{"compound": "TaW5Mo2", "space_group": "I4/mmm", "method": "HSE06", "remark": "without LO-TO splitting", "highest Γ-point phonon frequency [1/cm]": 271}
{"compound": "SrBaNI", "space_group": "P63mc", "method": "PET-OMAD-S (machine-learned potential)", "remark": "without LO-TO splitting", "highest Γ-point phonon frequency [1/cm]": 396}
{"compound": "B8 magnesium telluride", "system": "ε_biax = -1.5% in the (11-20) plane", "method": "AM05", "remark": "without LO-TO splitting", "highest Γ-point phonon frequency [1/cm]": 313}
{"compound": "tetragonal iron disilicide", "system": "uniaxially strained by -1% along [001]", "method": "rVV10", "remark": "without LO-TO splitting", "highest Γ-point phonon frequency [1/cm]": 549}
{"compound": "Mo2TiTe6", "space_group": "C2/m", "method": "r2SCAN+rVV10", "remark": "without LO-TO splitting", "highest Γ-point phonon frequency [1/cm]": 275}
{"compound": "Ta5V", "space_group": "P4/mmm", "method": "HSE06", "remark": "without LO-TO splitting", "highest Γ-point phonon frequency [1/cm]": 215}
{"compound": "TaAu", "space_group": "P4/nmm", "method": "r2SCAN", "remark": "without LO-TO splitting", "highest Γ-point phonon frequency [1/cm]": 183}
{"compound": "HgZn3Se2Te2", "space_group": "P3m1", "system": "+3% uniaxial strain along [11-20], other dimensions held", "method": "Stillinger-Weber (force field)", "remark": "without LO-TO splitting", "highest Γ-point phonon frequency [1/cm]": 307}
{"compound": "HfMn2S6", "space_group": "P-3m1", "method": "rVV10", "remark": "without LO-TO splitting", "highest Γ-point phonon frequency [1/cm]": 338}
{"compound": "Y2Ni2Te", "space_group": "P-6m2", "system": "+2% (0001) biaxial strain, out-of-plane dimension fixed", "method": "SevenNet-0 (machine-learned potential)", "remark": "without LO-TO splitting", "highest Γ-point phonon frequency [1/cm]": 152}
{"compound": "MoMn2Al", "space_group": "Fm-3m", "system": "ε_biax = -1.5% in the (001) plane", "method": "r2SCAN", "remark": "doubtful; without LO-TO splitting", "highest Γ-point phonon frequency [1/cm]": 323}
{"compound": "La4S2TeSeH4", "space_group": "C2/m", "system": "ε_biax = -0.75% in the (010) plane", "method": "PBEsol", "remark": "without LO-TO splitting", "highest Γ-point phonon frequency [1/cm]": 1095}
{"compound": "CoSb3", "space_group": "Im-3", "method": "r2SCAN", "remark": "without LO-TO splitting", "highest Γ-point phonon frequency [1/cm]": 268, "observed": "highest zone-centre phonon = 275 cm⁻¹ (skutterudite, infrared-active Fu mode, far-infrared reflection)"}
{"compound": "TaZn3", "space_group": "P4/mmm", "method": "PBEsol", "remark": "without LO-TO splitting", "highest Γ-point phonon frequency [1/cm]": 211}
{"compound": "GeC", "space_group": "P42/mnm", "system": "on the lattice of SiC", "method": "rev-vdW-DF2", "remark": "without LO-TO splitting", "highest Γ-point phonon frequency [1/cm]": 981}
{"compound": "C5P4", "space_group": "R3c", "system": "at a pressure of 0.5 GPa", "method": "HSE06+D3(BJ)", "remark": "without LO-TO splitting", "highest Γ-point phonon frequency [1/cm]": 1604}